Calculated properties

the oxidation by H2O2(aq) combined with F⁻ of the germanium-silicon bond in the GeH2(OH)-SiH3 cluster used to model SiGe (microsolvated by 3 additional waters, 1 M etchant with its components preassociated, oxidation via a stepwise route) was studied in ωB97M-V/C-PCM//B3LYP-D4 (remark: this method missed its lab check; the change with temperature is unreliable; ωB97M-V's barriers for Ge and SiGe are far above those from measured etch rates), where its base-10 logarithm of the per-bond Eyring rate in s⁻¹ at 80 °C and a pre-associated etchant concentration of 1 mol L⁻¹ equals 1.5.

Within DLPNO-CCSD(T)/CBS//B3LYP-D4 plus ωB97M-V/SMD solvation, the aqueous cleavage of the Si-N bond of SiF3-N(CH3)SiH3 (a cluster model of SiCN) by water (3 further explicit waters, in pure water, associative path) (remark: this method missed its lab check; the change with temperature is unreliable; ωB97M-V's Si-N barriers are far below those from measured etch rates) is found to have a log10(k_Eyring/s⁻¹) per bond at 80 °C in pure water of 3.3 and a log10(k_Eyring/s⁻¹) per bond at 160 °C in pure water of 3.5.